Calculated properties

PET-OMAD-S (machine-learned potential) run on SnSi3Ge4 in I-42m finished: ΔEf = 0.04 eV atom⁻¹
r2SCAN+D3(BJ)-ATM run on PtPdGeSi in P21/m, #11, copper substituting for platinum, 12.5% Cu finished: DOS near EF (about ±0.4 eV) = 0.279 states/eV per atom